- Be2MgN2 in P-3m1, no. 164, calculated at 300 K: DFT-r2SCAN frequency below which heat is carried in 100 nm grains (50%) 279 cm-1, frequency below which heat is carried in 100 nm grains (90%) 521 cm-1
- Sr2MnMoO6 in P21/c, at 300 K: r²SCAN+U frequency below which heat is carried in 100 nm grains (50%) 66 cm-1, frequency below which heat is carried in 100 nm grains (90%) 252 cm-1
- Bi2ClO4Y in P4/mmm, no. 123, calculated at 600 K: DFT-r2SCAN frequency below which heat is carried in 100 nm grains (50%) 73 cm-1, frequency below which heat is carried in 100 nm grains (90%) 340 cm-1
- BiInLa2O7 in Imma, no. 74, calculated at 600 K: DFT-r2SCAN frequency below which heat is carried in 100 nm grains (50%) 60 cm-1, frequency below which heat is carried in 100 nm grains (90%) 181 cm-1
- AgIn5Se8 in P-42m, no. 111, calculated at 600 K: r²SCAN+rVV10 frequency below which heat is carried in 100 nm grains (50%) 36 cm-1, frequency below which heat is carried in 100 nm grains (90%) 69 cm-1
- CoO6Sr3Y in R-3c, no. 167, calculated at 300 K: r²SCAN+U frequency below which heat is carried in 100 nm grains (50%) 96 cm-1, frequency below which heat is carried in 100 nm grains (90%) 229 cm-1
- MnPS3 in C2/m, no. 12, calculated at 300 K: r²SCAN+rVV10 frequency below which heat is carried in 100 nm grains (50%) 58 cm-1, frequency below which heat is carried in 100 nm grains (90%) 121 cm-1
- Ba2Fe4O11Sr2 in Cmmm, no. 65, calculated at 600 K: r²SCAN+U frequency below which heat is carried in 100 nm grains (50%) 77 cm-1, frequency below which heat is carried in 100 nm grains (90%) 357 cm-1
- MnFeTi(PO4)3 in R3c, at 300 K: r²SCAN+U frequency below which heat is carried in 100 nm grains (50%) 72 cm-1, frequency below which heat is carried in 100 nm grains (90%) 216 cm-1
- Ca2ClN in R-3m, no. 166, calculated at 300 K: DFT-r2SCAN frequency below which heat is carried in 100 nm grains (50%) 125 cm-1, frequency below which heat is carried in 100 nm grains (90%) 244 cm-1
- Ba2O10Ru3 in C2/m, no. 12, calculated at 600 K: DFT-r2SCAN frequency below which heat is carried in 100 nm grains (50%) 63 cm-1, frequency below which heat is carried in 100 nm grains (90%) 384 cm-1
- γ-eucryptite (LiAlSiO4) in Pc, at 600 K: DFT-r2SCAN frequency below which heat is carried in 100 nm grains (50%) 79 cm-1, frequency below which heat is carried in 100 nm grains (90%) 279 cm-1
- AlRuO4 in P21/c, at 600 K: DFT-r2SCAN frequency below which heat is carried in 100 nm grains (50%) 135 cm-1, frequency below which heat is carried in 100 nm grains (90%) 348 cm-1
- Cl6MnRa2 in P21/c, no. 14, calculated at 300 K: r²SCAN+U+rVV10 frequency below which heat is carried in 100 nm grains (50%) 25 cm-1, frequency below which heat is carried in 100 nm grains (90%) 66 cm-1
- ZnVSiO5 in P-1, at 600 K: r²SCAN+U frequency below which heat is carried in 100 nm grains (50%) 113 cm-1, frequency below which heat is carried in 100 nm grains (90%) 489 cm-1
- SrPt2O6 in P-31m, at 600 K: DFT-r2SCAN frequency below which heat is carried in 100 nm grains (50%) 68 cm-1, frequency below which heat is carried in 100 nm grains (90%) 199 cm-1
- B2CoO6Sn in R-3, no. 148, calculated at 300 K: r²SCAN+U frequency below which heat is carried in 100 nm grains (50%) 113 cm-1, frequency below which heat is carried in 100 nm grains (90%) 268 cm-1
- Cs2SeBr4Cl2 in I4/mmm, at 300 K: r²SCAN+rVV10 frequency below which heat is carried in 100 nm grains (50%) 36 cm-1, frequency below which heat is carried in 100 nm grains (90%) 251 cm-1
- ZnMnGa4S8 in P-4, at 600 K: DFT-r2SCAN frequency below which heat is carried in 100 nm grains (50%) 56 cm-1, frequency below which heat is carried in 100 nm grains (90%) 92 cm-1
- LiErP4O12 in C2/c, at 600 K: DFT-r2SCAN frequency below which heat is carried in 100 nm grains (50%) 62 cm-1, frequency below which heat is carried in 100 nm grains (90%) 773 cm-1
- AlSe in C2/m, no. 12, calculated at 300 K: r²SCAN+rVV10 frequency below which heat is carried in 100 nm grains (50%) 69 cm-1, frequency below which heat is carried in 100 nm grains (90%) 123 cm-1
- Fe2O14P4Sr in P-1, no. 2, calculated at 600 K: r²SCAN+U frequency below which heat is carried in 100 nm grains (50%) 95 cm-1, frequency below which heat is carried in 100 nm grains (90%) 405 cm-1
- CrMg2S8Sc3 in R-3m, no. 166, calculated at 600 K: DFT-r2SCAN frequency below which heat is carried in 100 nm grains (50%) 71 cm-1, frequency below which heat is carried in 100 nm grains (90%) 195 cm-1
- BaGeO8V2 in P-3, no. 147, calculated at 300 K: DFT-r2SCAN frequency below which heat is carried in 100 nm grains (50%) 97 cm-1, frequency below which heat is carried in 100 nm grains (90%) 368 cm-1